BGa3N2P2 [P-4m2, No. 115]
functional: PBEsol
mean atomic volume: 13.3 Å³ per atom

CSc3Zn [P6_3/m, No. 176], in the Sc3ZnO lattice
functional: vdW-DF3-opt1
computed band gap: 0.00 eV